DFT results

orthorhombic ZnRu₃ (space group Pmmm, no. 47) by r²SCAN+SOC => volume 13.5 Å3/atom
monoclinic AlGaInN₃ (space group Cm, no. 8), -0.8% biaxial strain in the (010) plane by SevenNet-0 (machine-learned potential) => volume 12.5 Å3/atom
orthorhombic Al₅P₃Se₃ (space group Pmm2, no. 25) by optB88-vdW => calculated band gap 1.02 eV
tetragonal Sn₂Mn₂Ba (space group I4/mmm, no. 139) by PBEsol => DOS within ~0.2 eV of E_F 0.409 states/eV per atom, maximum spin magnetic moment on a single atom 3.604 Bohr magnetons
hexagonal AuCaAs (space group P6̄m2, no. 187), +4.5% uniaxial strain along [1-100], other dimensions held by PET-MAD-S 1.6 (machine-learned potential) => lowest zone-centre optic mode frequency (negative when imaginary) 53.95 cm⁻¹
ZrV2 (space group I4/mmm) by PBEsol => basal-plane resistivity scaling figure of merit (ρ_0λ) 6.366 10⁻¹⁶ Ω m², (ρλ)_c 11.13 10⁻¹⁶ Ω m²
trigonal Zn₂Hg₃CdTe₆ (space group P3m1, no. 156) by PET-MAD-S 1.6 (machine-learned potential) => lowest zone-centre optic mode frequency (negative when imaginary) 16.36 cm⁻¹, lattice thermal conductivity (κ_xx + κ_yy + κ_zz)/3 at 300 K 1.294 W/m-K, κ_L perpendicular to c at 300 K 1.432 W/m-K, c-axis lattice thermal conductivity at 300 K 1.019 W/m-K, isotropic average of the lattice thermal conductivity tensor at 300 K in the absence of isotopic disorder 1.305 W/m-K
tetragonal ZnCaLi₂Sb₂ (space group P4̄m2, no. 115) by PBEsol (remark: doubtful) => ε_∞ (isotropic average) 12.07, lattice thermal conductivity (κ_xx + κ_yy + κ_zz)/3 at 300 K 1.373 W/m-K, κ_L perpendicular to c at 300 K 1.518 W/m-K, c-axis lattice thermal conductivity at 300 K 1.083 W/m-K, isotropic average of the lattice thermal conductivity tensor at 300 K in the absence of isotopic disorder 1.391 W/m-K, orientationally averaged refractive index in the long-wavelength limit 3.474